Within HSE06 on r2SCAN geometries, a Ga atom (bonded to 4 O; 2.97 Å from the defect) at an O vacancy holding two H (charge +2; as one H on metal and a hydroxyl; the missing O was bonded to 1 In, 1 Ga and 1 Zn; nearest metals Zn at 1.9 Å, Ga at 2.1 Å, In at 2.9 Å, Ga at 3.3 Å and Ga at 3.3 Å) in amorphous In-Ga-Zn oxide (In:Ga:Zn = 1:2:1) (remark: such values missed their lab check; a learned potential made the glass) is found to have a ⁷¹Ga quadrupole coupling C_Q (eQV_zz/h) of 11.5 MHz.

A Ga atom (bonded to 4 O; 3.43 Å from the defect) (the lower in coupling of 2 such) at interstitial H (charge -1; as a hydroxyl; nearest metals Ga at 2.3 Å, Zn at 2.6 Å, Zn at 2.7 Å, Ga at 2.7 Å and Ga at 3.4 Å) in amorphous Ga-Zn oxide (Ga:Zn = 1:5) was studied in HSE06 on r2SCAN geometries (remark: such values missed their lab check; a learned potential made the glass; metals trap two of the electrons, and in HSE06 such forms are almost never as stable as charge +1; the sign means little, as η is near 1), where its ⁷¹Ga quadrupole coupling C_Q (eQV_zz/h) equals 11.8 MHz.